Calculated properties

Formula & Space group & System & Theory & Theoretical difference between the lowest direct and fundamental band gaps (E$_{dir}$ − E$_g$) [eV] & Conduction-band density of states mass m$_d$* on the n-type side [m_e] \\
\hline
KMg2BiSe & P21/c & donors: 10, acceptors: 10, bias: 0.3 & HSE06 with spin-orbit coupling & 0.00 & 0.18 \\
InGaAsP & #24 & donors: 5, acceptors: 5, bias: 0.3 & HSE06 with spin-orbit coupling & 0.00 & 0.11 \\
MgInAsSe & P3m1 & donors: 5, acceptors: 5, bias: 0.3 & HSE06 with spin-orbit coupling & 0.00 & 0.13 \\